{"formula": "Na2N", "sg": "Immm", "xc": "optB86b-vdW", "magnetic moment per atom [μB/atom]": 0.00}
{"formula": "LiBe2AlGe4S8Cl8", "sg": "P1", "xc": "r2SCAN meta-GGA", "enthalpy of formation [eV per atom]": -1.06}
{"formula": "Ba6Gd2Te3O18", "sg": "P-3", "xc": "r2SCAN meta-GGA", "theoretical band gap [eV]": 3.55}
{"formula": "SiP4SeCl2", "sg": "P-1", "case": "gap: HSE06, wavelength: 589, thickness: 500", "xc": "an independent-particle absorption spectrum (r2SCAN, shifted to HSE06's gap)", "theoretical energy of the absorption threshold above the fundamental gap [eV]": 0.00, "optical constant n at 589 nm": 2.70, "birefringence value (Δn) at λ = 589 nm": 0.576}
{"formula": "LiB6C8N6", "sg": "Pmm2", "xc": "optB86b-vdW", "magnetic moment per atom [μB/atom]": 0.00}
{"formula": "Pt8Si3B", "sg": "Cm", "xc": "r2SCAN meta-GGA", "pressure coefficient of the highest zone-center phonon frequency [cm⁻¹ per GPa]": 3.76, "Gruneisen parameter of the highest-frequency Gamma-point phonon": 1.51, "dω/dP of the highest Raman-active mode [cm⁻¹ per GPa]": 3.76, "min. mode Gruneisen parameter at Γ (wavenumbers over 50 cm⁻¹)": 1.51, "hydrostatic bulk modulus [GPa]": 225, "highest Γ-point phonon frequency without LO–TO splitting [cm⁻¹]": 563}
{"formula": "Mg2SiO4", "sg": "Fd-3m", "xc": "r2SCAN meta-GGA", "D_calc [g cm⁻³]": 3.57, "decomposition energy ΔEd (compound minus competing phases) [meV per atom]": 55, "cohesive energy per atom [eV per atom]": 5.80, "measured": "density = 3.548 g/cm³ (γ-spinel)"}
{"formula": "ZrV intermetallic", "sg": "Pm-3m", "xc": "r2SCAN meta-GGA", "compression modulus [GPa]": 104}
{"formula": "KTiO2", "sg": "I-42d", "xc": "r2SCAN+U", "largest local moment [μB]": 0.59, "magnetic polarization J [T]": 0.00, "energy change from FM to the most stable non-FM ordering [meV per magnetic atom]": -22}
{"formula": "Ag4Sn", "sg": "P21/m", "xc": "r2SCAN+rVV10", "D_calc [g cm⁻³]": 10.09, "decomposition energy ΔEd (compound minus competing phases) [meV per atom]": 1, "cohesive energy per atom [eV per atom]": 3.23, "D(EF) [per eV per atom]": 0.25, "measured": "Ag4Sn (Mg type (hP2), P63/mmc): density = 10 g/cm³"}
{"formula": "InSnAsSe", "sg": "P3m1", "xc": "r2SCAN+rVV10", "average volume per atom [Å³/atom]": 29.6}
{"formula": "ZnB2S4", "sg": "I-4", "xc": "r2SCAN+rVV10", "CB to CB+1 separation ΔE at the CBM k-point [eV]": 0.56, "closest approach in energy of the top valence band to the next lower band around the VBM [eV]": 0.03, "mh* along the lightest direction [m_e]": 1.01, "effective hole mass mh* along the direction of largest mass [m_e]": 1.06, "splitting between the spin-up and spin-down valence band maxima [eV]": 0.00, "vertical energy spacing from the valence band edge to the next band below [eV]": 0.07}
{"formula": "cadmium antimonide (CdSb2)", "sg": "I4122", "case": "(100)-oriented surface", "xc": "r2SCAN+rVV10", "E_surf [J/m^2]": 0.54}
{"formula": "Sr3Ni2(CN2)N2", "sg": "P-4m2", "xc": "r2SCAN meta-GGA", "average volume per atom [Å³/atom]": 16.0}
{"formula": "GePO3N", "sg": "P1", "case": "(110)-oriented surface", "xc": "r2SCAN meta-GGA", "E_surf [J/m^2]": 1.24}
{"formula": "Na3PtIn", "sg": "P4/nmm", "xc": "a learned potential, on a structure that the potential relaxed and DFT didn't", "MLIP-relaxed volume (no DFT relaxation) [Å³/atom]": 29.35, "energy of formation ΔEf from a machine-learned interatomic potential at the geometry optimized with that potential rather than DFT [eV per atom]": -0.147, "MLP-predicted formation energy with respect to competing phases for a structure relaxed by the MLP only, without DFT [meV per atom]": 95}
{"formula": "KTlRe2O8", "sg": "P1", "xc": "r2SCAN meta-GGA", "static dielectric constant ε0": 8.9}
{"formula": "ordered ZnIn0.5Ga0.5AsS", "sg": "Pm", "xc": "r2SCAN meta-GGA", "D_calc [g cm⁻³]": 4.88, "decomposition energy ΔEd (compound minus competing phases) [meV per atom]": 63, "cohesive energy per atom [eV per atom]": 3.12}
{"formula": "Ca3LaHfTaO9", "sg": "P21/c", "xc": "r2SCAN meta-GGA", "enthalpy of formation [eV per atom]": -3.49}
{"formula": "thallium telluride (TlTe3)", "sg": "Im-3m", "case": "(110)-oriented surface", "xc": "r2SCAN+rVV10", "workfunction [eV]": 4.37}
{"formula": "niobium gallium nitride (Nb2GaN)", "sg": "P63/mmc", "xc": "r2SCAN meta-GGA", "enthalpy of formation [eV per atom]": -0.81}
{"formula": "Sc2PbC", "sg": "R-3m", "xc": "GGA-PBEsol", "compression modulus [GPa]": 93}
{"formula": "Bi2TeS2", "sg": "R3m", "xc": "r2SCAN+rVV10", "average volume per atom [Å³/atom]": 28.9}
{"formula": "magnesium zinc sulfide (MgZn2S3)", "sg": "Imm2", "xc": "HSE06 hybrid DFT", "theoretical band gap [eV]": 3.74}